Simulation summary

1. AlGa3Sb3As (Pm, monoclinic): DFT-PBEsol modulus of rigidity (Hill average) 30.84 GPa, Young's modulus (Voigt–Reuss–Hill average) 77.92 GPa, highest Γ-point phonon frequency of the simulation cell 328.4 1/cm, mixing energy relative to Ga3AlAs4 and Ga3AlSb4 in the Pm structure 29.24 meV atom⁻¹, VRH Poisson's ratio 0.263, HV (empirical estimate) 4.657 GPa
2. rock-salt VC: PET-OMAD-S (machine-learned potential) modulus of rigidity (Hill average) 177.5 GPa, Young's modulus (Voigt–Reuss–Hill average) 440.5 GPa, elastic tensor component C11 587.2 GPa, elastic tensor component C12 131.7 GPa, elastic tensor component C44 150.1 GPa, highest Γ-point phonon frequency of the simulation cell 641.8 1/cm; vs experiment: shear modulus 157 GPa (298 K), Young's modulus 414 GPa (293 K)
3. BaSrAl2Ga2O8 (P-3): MACE-MPA-0 (machine-learned potential) modulus of rigidity (Hill average) 42.26 GPa, Young's modulus (Voigt–Reuss–Hill average) 109.7 GPa, highest Γ-point phonon frequency of the simulation cell 864.4 1/cm, VRH Poisson's ratio 0.298, vL (polycrystal) 5.745 km/s, transverse sound velocity vt of the polycrystalline aggregate 3.084 km/s
4. Cd8S7O (P3m1, trigonal): PET-MAD-S 1.6 (machine-learned potential) modulus of rigidity (Hill average) 14.84 GPa, Young's modulus (Voigt–Reuss–Hill average) 41.37 GPa, highest Γ-point phonon frequency of the simulation cell 399.5 1/cm, VRH Poisson's ratio 0.394, vL (polycrystal) 4.141 km/s, transverse sound velocity vt of the polycrystalline aggregate 1.733 km/s
5. Zn2Cd2MgPbSe6 (Cm, monoclinic): DFT-PBEsol modulus of rigidity (Hill average) 14.16 GPa, Young's modulus (Voigt–Reuss–Hill average) 38.06 GPa, highest Γ-point phonon frequency of the simulation cell 289.1 1/cm, VRH Poisson's ratio 0.344, vL (polycrystal) 3.245 km/s, transverse sound velocity vt of the polycrystalline aggregate 1.583 km/s
6. V2Ta3 (R-3m): MACE-MPA-0 (machine-learned potential) modulus of rigidity (Hill average) 42.20 GPa, Young's modulus (Voigt–Reuss–Hill average) 117.4 GPa, elastic tensor component C11 237.4 GPa, elastic tensor component C12 156.6 GPa, elastic tensor component C13 152.5 GPa, elastic tensor component C33 222.2 GPa
7. GaTi4SiC2 (P-6m2, hexagonal): PET-OMat-S (machine-learned potential) modulus of rigidity (Hill average) 105.4 GPa, Young's modulus (Voigt–Reuss–Hill average) 254.2 GPa, elastic tensor component C11 279.3 GPa, elastic tensor component C12 78.77 GPa, elastic tensor component C13 76.02 GPa, elastic tensor component C33 275.7 GPa
8. AlAs (P42/mnm, tetragonal): DFT-r2SCAN modulus of rigidity (Hill average) 23.43 GPa, Young's modulus (Voigt–Reuss–Hill average) 63.20 GPa, elastic tensor component C11 81.75 GPa, elastic tensor component C12 69.56 GPa, elastic tensor component C13 46.15 GPa; vs experiment: AlAs (F-43m): shear modulus 42.4 GPa, Young's modulus 116 GPa